First-principles data

hexagonal Ta-Ni compound TaNi₅ [P-62m], uniaxial [0001] strain of -1.5% by HSE06 → atomic volume 11.4 A^3/atom
rhombohedral Cd₂KBO₃BrCl [R3] by r2SCAN → electron band mass 0.50 mₑ